Simulation summary

## Ni20Zn3P6 (Fm-3m)
r²SCAN results
mean atoms-in-molecules (AIM) charge on Ni: 0.04 e
mean atoms-in-molecules (AIM) charge on Zn: 0.51 e
mean atoms-in-molecules (AIM) charge on P: -0.40 e

## Mn2AlO6 (P-31m)
r²SCAN+U results
mean atoms-in-molecules (AIM) charge on Mn: 2.04 e
mean atoms-in-molecules (AIM) charge on Al: 2.60 e
mean atoms-in-molecules (AIM) charge on O: -1.11 e

## monoclinic SrTi2O5 (C2)
r²SCAN results
mean atoms-in-molecules (AIM) charge on Sr: 1.67 e
mean atoms-in-molecules (AIM) charge on Ti: 2.30 e
mean atoms-in-molecules (AIM) charge on O: -1.25 e

## hexagonal CaAg2 (P6/mmm)
r²SCAN results
mean atoms-in-molecules (AIM) charge on Ca: 1.40 e
mean atoms-in-molecules (AIM) charge on Ag: -0.70 e

## rhombohedral Y2Co7 (R-3m)
r²SCAN results
mean atoms-in-molecules (AIM) charge on Y: 1.58 e
mean atoms-in-molecules (AIM) charge on Co: -0.45 e

## monoclinic CaMg11Al (C2/m)
r²SCAN results
mean atoms-in-molecules (AIM) charge on Ca: 1.32 e
mean atoms-in-molecules (AIM) charge on Mg: 0.69 e
mean atoms-in-molecules (AIM) charge on Al: -4.92 e

## monoclinic Ba3Rh2Zn4 (C2/m)
r²SCAN results
mean atoms-in-molecules (AIM) charge on Ba: 1.15 e
mean atoms-in-molecules (AIM) charge on Rh: -1.13 e
mean atoms-in-molecules (AIM) charge on Zn: -0.29 e

## Na3P (P63cm)
r²SCAN results
mean atoms-in-molecules (AIM) charge on Na: 0.77 e
mean atoms-in-molecules (AIM) charge on P: -2.32 e